DFT results

ordered MgS$_{0.5}$Se$_{0.5}$ (space group R3m), (11-20) face, 8.3 Å thick film | SevenNet-l3i5+D3(BJ) (machine-learned potential) | surface energy γ: 0.72 J m⁻²
ScAlN2 (space group R-3m), (11-20) surface, 4.5 Å film | PBEsol | surface energy γ: 3.11 J m⁻²
HfO2 (space group P42/nmc), (101) surface, 11.7 Å film | WC (remark: doubtful: it includes the strain energy of another functional's geometry) | surface energy γ: 1.19 J m⁻²
B3 AlSb, (110) face, 6.6 Å thick film | PBEsol (remark: doubtful: it includes the strain energy of another functional's geometry) | surface energy γ: 0.67 J m⁻²
ordered Mg$_{0.2}$Cd$_{0.2}$Zn$_{0.6}$Se (space group Imm2), (100) face, 8.2 Å thick film | r²SCAN | surface energy γ: 0.42 J m⁻²
LaNiC$_{2}$ (space group Amm2), (010) face, 4.6 Å thick film | PBE | surface energy γ: 1.53 J m⁻²
In$_{3}$P$_{2}$As (space group I4/mmm), (100) face, 3.9 Å thick film | PET-MAD-S 1.6 (machine-learned potential) | surface energy γ: 0.48 J m⁻²
Cu (space group Fm-3m), (001) face, 8.9 Å thick film | r²SCAN | surface energy γ: 1.75 J m⁻² [measured: Cu (Fm-3m): mean surface energy 1.67 J/m² (solid-vapour, used for boundary data at 1065 C)]